- orthorhombic CrGeTe2 (space group Pnnm), (001) face, film thickness 4.0 Å: PET-OMat-S (machine-learned potential) specific surface energy 0.17 J m⁻²
- cubic BN (boron nitride) (space group F-43m), (110) face, film thickness 12.8 Å: LDA electron affinity χ 4.52 eV [observed: BN (cubic, F-43m): electron affinity = -0.3 eV]
- orthorhombic GeSiO4 (space group C2221), (110) face, film thickness 10.0 Å: PBEsol electron affinity χ 4.32 eV
- rhombohedral KLiBi2O6 (space group R32): vdW-DF cell volume per atom 15.0 Å^3/atom